DFT results

A freestanding sheet of B6C3SeS2 was studied in PBEsol, where its cell length a equals 4.981 Å and its z_max − z_min of the atomic positions equals 2.870 Å.

EuO in Fm-3m was studied in PBE, where its cell length a equals 5.061 Å, its ρ equals 8.604 g/cc, its ⟨d_NN⟩ equals 2.531 Å and its mean interatomic distance between europium and its 6 nearest neighbouring atoms equals 2.531 Å. In experiments on it, a = 5.144 Å (298.15 K) and the density is 8.16 g/cm³ (cubic, theoretical density).

Within PBE+D3(BJ), the As_Te defect (site 2 of 4) in trigonal ordered PtS0.25Se0.75Te in P3m1, trigonal (25% As) is found to have a cell length a of 3.851 Å, a lattice parameter c of 19.35 Å, an average of the 3 shortest interatomic distances from the doping site of 2.539 Å and a relative change in volume per atom of -2.992 %.

Within r2SCAN, the La_Ba defect in B1 barium sulfide (25% La) is found to have a cell length a of 6.264 Å, an average of the 6 shortest interatomic distances from the doping site of 3.132 Å and a relative change in volume per atom of -7.206 %.